When Be1 S2 Zn1 [P3m1, #156] (+3% uniaxial strain along [0001]) is calculated with r2SCAN, the m_e* is 0.50 mₑ.
When C2 Ge1 Si1 [P-4m2, #115] is calculated with PBEsol, the stiffness matrix element C33 is 351.0 GPa, the stiffness matrix element C44 is 213.5 GPa, the Hill-averaged Poisson ratio is 0.177, the Vickers hardness H_V from an empirical formula is 25.32 GPa, the speed of sound (longitudinal, polycrystalline) is 9.566 km/s and the shear sound speed (polycrystalline) is 5.993 km/s.
When Ba1 Mg4 [I4/mmm, #139] is calculated with MACE-MPA-0 (machine-learned potential), the mean atomic volume is 32 Å³/atom.
We ran SCAN on zinc-blende BeSe [F-43m] (+1.2% uniaxial strain along [110]) and found that its strain energy is 1.032 meV per atom and its uniaxial tensile stress (negative in compression) is 1.657 GPa.